Calculated properties

Formula & Symmetry & System & Method & Remark & Result \\
\hline
CdZnSi & P-6m2 & at 12 GPa & DFT (PBE) & - & cell volume per atom 16.7 A^3/atom \\
LiNbO3 & P4mm & - & MACE-MPA-0 (machine-learned potential) & - & lowest zone-center optical phonon frequency (negative if imaginary) 186.2 1/cm \\
tetragonal CuW & P4/mmm, No. 123 & (001)-plane biaxial strain: -2% & PET-OMAD-S (machine-learned potential) & without LO-TO splitting & highest phonon wavenumber at q = 0 (without LO–TO splitting) 235 1/cm \\
trigonal NiCo$_2$Ir & P3m1, No. 156 & - & PET-OMat-S (machine-learned potential) & - & compression modulus 209 GPa \\